DFT results

When ordered W$_{0.75}$Mo$_{0.25}$ (Immm) is calculated with DFT-r2SCAN, the electrical resistivity along the a axis at 300 K is 5.5 μΩ cm, the ρ (I ∥ b) at 300 K is 5.4 μΩ cm and the resistivity ρ$_{c}$ at T = 300 K is 5.4 μΩ cm.

When Sc5Sb4S (I4/mmm) is calculated with DFT-r2SCAN, the average volume per atom is 24.0 A^3/atom.

We ran DFT-r2SCAN on ScGaS3 (Pnma) (at 300 K) and found that its lattice thermal conductivity along the a axis is 5.3 W/(m K), its LTC along the b-axis is 17 W/(m K) and its phonon thermal conductivity parallel to c is 6.2 W/(m K).

When ordered MgTe$_{0.5}$S$_{0.5}$ (R3m) is calculated with DFT-r2SCAN, the n$_{o}$ is 2.129 and the refractive index for light polarized along the c axis is 2.108.

We ran r2SCAN+rVV10 on TlCuSe (P4/nmm) and found that its arithmetic mean of the phonon frequencies is 84 cm^-1, its Debye temperature from the first moment of the phonon density of states is 161 K, its largest phonon band gap is 9 cm^-1, its vibrational zero-point energy is 15.6 meV/atom and its specific heat capacity at constant volume c$_{V}$ (T = 298 K) is 0.212 J/(g K).

We ran DFT-r2SCAN on Ba3Y4O9 (R32) and found that its Raman shift of the strongest line is 319 cm^-1, its percent of the area under the Raman spectrum due to the strongest band is 19, its scattering efficiency of the strongest Raman line is 52 ×10⁻⁹ per cm per sr, its sum of the scattering efficiencies of all Raman lines is 270 ×10⁻⁹ per cm per sr and its average electronic dielectric constant is 3.90.

We ran r2SCAN+SOC on CB electrons in Ni2In-type CaH$_{2}$ (P6$_{3}$/mmc) (remark: The undoped crystal's own electrons and holes change the coefficient by 10 μV/K or more up to 10¹⁸ per cm³ at 900 K, and the second set's often at heavier doping and lower temperature too. Those values hang on the gap, and on giving electrons and holes the same relaxation time. r2SCAN usually makes a gap too narrow. HSE06 gives these bands a gap of 1.50 eV) and found that its Seebeck coefficient at 900 K and a carrier concentration of 1e+18 cm⁻³ is -658 uV/K, its Seebeck coefficient at 900 K and a carrier concentration of 1e+19 cm⁻³ is -477 uV/K, its Seebeck coefficient at 900 K and a carrier concentration of 1e+20 cm⁻³ is -283 uV/K and its Seebeck coefficient at 900 K and a carrier concentration of 1e+21 cm⁻³ is -114 uV/K.

We ran HSE06+SOC on CB electrons in K$_{2}$Na$_{4}$Be$_{2}$O$_{5}$ (P4$_{2}$/mnm) and found that its peak thermoelectric power factor per relaxation time at 300 K is 2.8 ×10¹⁰ W/(m K² s), its peak thermoelectric power factor per relaxation time at 600 K is 7.8 ×10¹⁰ W/(m K² s) and its peak thermoelectric power factor per relaxation time at 900 K is 14 ×10¹⁰ W/(m K² s).